1. Cu2TiTe4 in P-3m1: vdW-DF-cx calculated density 6.71 g cm⁻³, E_hull (compound itself excluded from the hull) 31 meV atom⁻¹, DOS(E_F) 0.50 per eV per atom